DFT (PBEsol) run on ordered Ba0.75Ca0.25Mg in P4/mmm, tetragonal finished: N(E) within ~0.4 eV of E_F = 0.942 states/eV per atom
HISS run on LaScPd6 in P4/mmm, neutral La vacancy, 32-atom cell finished: N(E) within ~0.4 eV of E_F = 0.242 states/eV per atom
HSE06 hybrid DFT run on Cd1 P1 Pd5 in P4/mmm, tetragonal, Se on the P site, on 1 of 4 sublattice sites finished: N(E) within ~0.4 eV of E_F = 0.219 states/eV per atom
DFT (PBEsol) run on Mo7 Ta1 in P4/mmm, tetragonal finished: N(E) within ~0.4 eV of E_F = 0.533 states/eV per atom
r2SCAN+SOC run on Pt4 S1 Se5 Te2 in P3m1, trigonal, P on the Se site (site 1 of 5), on 1 of 15 sublattice sites finished: N(E) within ~0.4 eV of E_F = 0.262 states/eV per atom
BEEF-vdW run on Cu1 Rb1 S3 U1 in Cmcm, orthorhombic, Cl on the S site (5-fold site), on 1 of 18 sublattice sites finished: N(E) within ~0.4 eV of E_F = 0.656 states/eV per atom, spin polarisation near the Fermi level = 99.54 %, net μ_spin per cell = 13 μ_B, maximum local spin moment = 2.283 μ_B
r2SCAN+SOC run on C2 Cu1 Sb1 Sc4 in P-6m2, hexagonal, neutral C vacancy defect, periodic cell with 32 atoms finished: N(E) within ~0.4 eV of E_F = 0.573 states/eV per atom
EV93 run on Ca2 Ga6 La1 in P-31m, trigonal, neutral Ca vacancy defect, periodic cell with 54 atoms (remark: doubtful: the cells may differ in a second way, such as a distortion that only some of them made, so their differences needn't come from the stated change) finished: N(E) within ~0.4 eV of E_F = 0.496 states/eV per atom